{"formula": "Si(110), with one H on each top Si atom versus amorphous SiO2 with 4.1 OH per nm²", "case": "initial uptake of (tert-butyl)phosphine with no inhibitor, precursor pressure of 10 Pa", "xc": "transition-state theory on r2SCAN+rVV10 (no better than guessing on published processes)", "remark": "this method missed its lab check on sticking probabilities; first steps on ideal surfaces, not a film's selectivity; one patch of a glass that a learned potential made; the limits are for a further step that takes 1 s or no time; the slab has a lower form; this approach missed its lab check on selectivity; uptake on SiO2 may be too low", "lower limit of log10 of the uptake rate on H-terminated Si(110) over that on SiO2 (400 °C)": 2.4, "lower limit of log10 of the uptake rate on H-terminated Si(110) over that on SiO2 (500 °C)": 2.3, "lower limit of log10 of the uptake rate on H-terminated Si(110) over that on SiO2 (600 °C)": 2.2, "upper limit of log10 of the uptake rate on H-terminated Si(110) over that on SiO2 (400 °C)": 6.3, "upper limit of log10 of the uptake rate on H-terminated Si(110) over that on SiO2 (500 °C)": 5.6, "upper limit of log10 of the uptake rate on H-terminated Si(110) over that on SiO2 (600 °C)": 5.1}